Calculated properties

- Ba4Mn2Nb2O11 in I4/mmm, element: O, temperature: 1200, vacancies: 0: PET-OMat, by classical dynamics activation energy for O diffusion in the perfect crystal from MD with a universal potential 0.74 eV